DFT results

LDA predicts that monoclinic aluminum orthotantalate (AlTaO4) [Pc] has an average of the 7 shortest interatomic distances from the Al site of 2.054 Å.